compound; space group; system; theory; remark; result
Ba2B4Se13; P2_1/c; Br on the Se site, reduced coordinates (0.46, 0.23, 0.94), position 4e; DD-RSH-CAM; -; "(+/0) charge transition level above the VBM 1.15 eV; (+/0) charge transition level below the CBM 1.56 eV; (0/-) charge transition level above the VBM 1.24 eV; (0/-) charge transition level below the CBM 1.47 eV"
Ag2Zr(SeO3)2F2; Cmce; V on Zr's site; HSE06; -; "(0/-) charge transition level above the VBM 1.00 eV; (0/-) charge transition level below the CBM 2.75 eV"
Sc4C3; I-43d; C monovacancy; r2SCAN with HSE06 band edges; further charges may be stable; "(2+/+) charge transition level above the VBM 0.74 eV; (2+/+) charge transition level below the CBM 0.27 eV"
m-hafnium oxide; -; C on the O site adjacent to Lu on the Hf site; r²SCAN; "the host may rearrange around C_O–Lu_Hf(+5); C_O–Lu_Hf(+5) may not be converged"; (5+/3+) charge transition level above the VBM 1.46 eV
AgPtO2; P2/m; Cl on the O site, Wyck. 2n, x/a = 0.41, y/b = 0.5, z/c = 0.77; HSE06; further charges may be stable; "(+/-) charge transition level above the VBM 1.61 eV; (+/-) charge transition level below the CBM 0.05 eV"
BeCdGe2P4; I-4; C on the P site; HSE06; -; "(0/-) charge transition level above the VBM 0.04 eV; (0/-) charge transition level below the CBM 1.68 eV"
iodine trichloride (ICl3); P2_1/c; Se on the Cl site, reduced coordinates (0.29, 0.08, 0.32), position 4e; HSE06; -; "(+/0) charge transition level above the VBM 1.13 eV; (+/0) charge transition level below the CBM 1.76 eV; (0/-) charge transition level above the VBM 1.62 eV; (0/-) charge transition level below the CBM 1.27 eV"
C; Fd-3m; Al on C's site next to B on C's site; r²SCAN; -; "(+/0) charge transition level above the VBM -0.19 eV; (0/-) charge transition level above the VBM 1.70 eV; (-/2-) charge transition level above the VBM 3.62 eV"